{"formula": "Y3IrTe2", "sg": "P-3m1", "case": "element: Ir", "xc": "r2SCAN", "surface energy of the lowest termination of the easiest face [J/m²]": 0.73, "work function of the lowest termination of the easiest face [eV]": 5.48, "share of Ir in the easiest face as seen from above [%]": 0.00}
{"formula": "La3HfN4", "sg": "R-3m", "xc": "r2SCAN", "surface energy of the lowest termination of the easiest face [J/m²]": 0.62, "work function of the lowest termination of the easiest face [eV]": 1.51}
{"formula": "BaLaY4O8", "sg": "Pmn2_1", "xc": "PBEsol", "surface energy of the lowest termination of the easiest face [J/m²]": 0.63, "work function of the lowest termination of the easiest face [eV]": 1.95}
{"formula": "La2Be29Si4", "sg": "P321", "case": "element: Si", "xc": "r2SCAN", "surface energy of the lowest termination of the easiest face [J/m²]": 1.11, "work function of the lowest termination of the easiest face [eV]": 4.81, "share of Si in the easiest face as seen from above [%]": 87}
{"formula": "Ba2Ta5O9", "sg": "P4/mmm", "xc": "r2SCAN", "surface energy of the lowest termination of the easiest face [J/m²]": 0.74, "work function of the lowest termination of the easiest face [eV]": 2.47}
{"formula": "CaY14HfON15", "sg": "P4/mmm", "xc": "r2SCAN+D4", "surface energy of the lowest termination of the easiest face [J/m²]": 0.86, "work function of the lowest termination of the easiest face [eV]": 1.20}
{"formula": "SrScSbS", "sg": "P4/nmm", "xc": "r2SCAN", "surface energy of the lowest termination of the easiest face [J/m²]": 0.41, "work function of the lowest termination of the easiest face [eV]": 1.71}
{"formula": "BaHf12Se8", "sg": "P4/mmm", "xc": "r2SCAN", "surface energy of the lowest termination of the easiest face [J/m²]": 0.17, "work function of the lowest termination of the easiest face [eV]": 3.93}
{"formula": "KZr2OTe2", "sg": "P4/mmm", "xc": "r2SCAN+rVV10", "surface energy of the lowest termination of the easiest face [J/m²]": 0.31, "work function of the lowest termination of the easiest face [eV]": 1.50}
{"formula": "Ba2Ta15O32", "sg": "R-3", "xc": "r2SCAN", "surface energy of the lowest termination of the easiest face [J/m²]": 0.73, "work function of the lowest termination of the easiest face [eV]": 4.75}
{"formula": "BaSr2La2YTe6", "sg": "R-3m", "xc": "r2SCAN+rVV10", "surface energy of the lowest termination of the easiest face [J/m²]": 0.55}
{"formula": "BaSc2RuGe", "sg": "P4/nmm", "xc": "r2SCAN", "surface energy of the lowest termination of the easiest face [J/m²]": 0.26, "work function of the lowest termination of the easiest face [eV]": 1.86}
{"formula": "Ca2N", "sg": "Fd-3m", "xc": "r2SCAN+rVV10", "surface energy of the lowest termination of the easiest face [J/m²]": 0.71, "work function of the lowest termination of the easiest face [eV]": 2.72}
{"formula": "La11AgAl6B60", "sg": "Pmm2", "xc": "r2SCAN", "surface energy of the lowest termination of the easiest face [J/m²]": 1.64, "share of Al in the easiest face as seen from above [%]": 13}
{"formula": "BaCa9Ir20", "sg": "P-3m1", "xc": "r2SCAN", "surface energy of the lowest termination of the easiest face [J/m²]": 0.13, "work function of the lowest termination of the easiest face [eV]": 1.49}
{"formula": "Y3Hf2N5", "sg": "R-3m", "xc": "r2SCAN", "surface energy of the lowest termination of the easiest face [J/m²]": 1.36, "work function of the lowest termination of the easiest face [eV]": 1.56}